Calculations on the gas-phase ligand exchange Nb((CH3)3CN)(N(CH3)2)3 + BCl3 → Nb((CH3)3CN)(N(CH3)2)2Cl + BCl2N(CH3)2 with transition-state theory with Eckart tunneling on PW6B95-D3(BJ)//ωB97X-D3(BJ) (remark: not checked against measurements; in ωB97M-V at 300 °C it's limited by collisions, so only an upper bound; overstated, as the saddle lies below the reactants) yield a log10(k∞/cm³ molecule⁻¹ s⁻¹) at 100 °C of -9.6, a log10(k∞/cm³ molecule⁻¹ s⁻¹) at 200 °C of -9.6, a log10(k∞/cm³ molecule⁻¹ s⁻¹) at 300 °C of -9.5 and a log10(k∞/cm³ molecule⁻¹ s⁻¹) at 400 °C of -9.5.
With r²SCAN, we obtain for a Zn atom (bonded to 5 O; 2.45 Å from the defect) at interstitial H (charge -1; as a hydroxyl; nearest metals Zn at 2.4 Å, Zn at 2.5 Å, Zn at 2.5 Å, Zn at 2.5 Å and In at 3.1 Å) in amorphous In-Zn-O with In:Zn = 1:2 (remark: not checked against measurements; a learned potential made the glass; it may ionize in a larger cell; metals trap two of the electrons, and in HSE06 such forms are almost never as stable as charge +1; includes a lasting rearrangement of the glass; without the cell's charged background, about 0.2 eV higher per unit of positive charge; with the core hole its sign may differ) an initial-state Zn 1s core-level binding energy shift relative to the Zn average in the defect-free film of 0.08 eV and an initial-state contribution to the Zn 1s binding energy shift, referenced to the same atom with no defect present of 0.22 eV.
Calculations on solid C9H27Ge3P (SMILES [CH3][Ge]([CH3])([CH3])[P]([Ge]([CH3])([CH3])[CH3])[Ge]([CH3])([CH3])[CH3]) (hypothetical molecular crystal, P21/c, primitive cell containing 4 f.u., structure prototype: the Si analog) with PBE0-D4//rev-vdW-DF2 (remark: the same calculation in rev-vdW-DF2 missed its lab check on differences between like compounds; melting and decomposition are ignored) yield a log10 of the 0 °C saturation vapor pressure in Pa of 0.3, a log10 of the 25 °C saturation vapor pressure in Pa of 1.6, a log10 of the 50 °C saturation vapor pressure in Pa of 2.7, a log10 of the 100 °C saturation vapor pressure in Pa of 4.5 and a sublimation point at 1 Torr of 309 K.
With r2SCAN+rVV10, we obtain for the etch step *TiF + HCl(g) → *TiF-Cl + H (on 1 O), where Cl is shared with Ti (HCl splitting its H-Cl bond) on fluorinated TiO2(101) (anatase) bearing 5.2 terminal F/nm² and 5.2 bridging F/nm² (at a site with one Ti that starts bonded to O at 1.86, O at 1.93, O at 1.93, O at 1.96, O at 2.00 and F at 1.98 Å, 1.16 nm² cell) (remark: not checked against measurements; a lower path may exist) an activation barrier relative to the adsorbed reactants of 1.97 eV, a saddle-point energy relative to the separated-reactant asymptote of 1.76 eV, a reverse barrier of 0.73 eV and an overall activation barrier ΔE‡ (largest uphill difference between any state and a subsequent one) of 1.97 eV.
Calculations on the reaction AlH(CH3)I* → Al(CH3)I* + H* on Al/Cu-terminated η2-CuAl(001) (axes b < c < a) with optB88-vdW//rev-vdW-DF2 (remark: this method puts whole depositions too far uphill) yield a reaction energy E_rxn, non-interacting separate adsorbates of 0.30 eV.
Calculations on the surface reaction Si3H8(a) → SiH3SiH2SiH2(a) + H(a) on the Si termination of NbSi2(10-12) in the presence of 13.7 preadsorbed Si atoms per nm² (in-plane cell area 1.53 nm²) with RPBE//rev-vdW-DF2 (remark: the layer has a lower arrangement that the search missed; the reactant is unbound in this method, so this means little) yield an energy barrier for the surface reaction from the adsorbed initial state of 0.78 eV.
Calculations on a shorted capacitor of polar (Pca21) Hf0.5Zr0.5O2 (001) between V(111) electrodes (8 cation planes thick, ordered alloy, bcc V strained to fit the film, abrupt single-domain model, polarization counted from cubic fluorite) with LDA on r2SCAN+rVV10 geometries (remark: the same calculation in HSE06 missed its lab check; an electrode reconstructed) yield a Schottky barrier for electrons ΦBn (P away from the contact) of 0.83 eV, an electron barrier height for polarization directed toward the interface of 1.02 eV, a Φp (P pointing away from the interface) of 3.16 eV and a hole SBH at the interface on the head side of the polarization vector of 2.96 eV.
With r2SCAN on HSE06 geometries, we obtain for a pair made of an indium dopant on a gallium site and a sulfur dopant on an oxygen site in beta-gallium sesquioxide [C2/m] (charge +1, spin 1/2, on the O site with 3 Ga at a mean 1.91 Å and the Ga site with 6 O at a mean 2.00 Å, about C1 symmetry, nucleus: In with 5 O at 2.06 to 2.18 Å and 1 S at 2.53 Å, part of the defect, 2.53 Å from the atom with the most spin) (remark: this charge is never the stable one) a CQ(¹¹⁵In) of 103 MHz and a ∫(ρ↑ − ρ↓) dV over the atom's Voronoi cell of 0.036 electrons.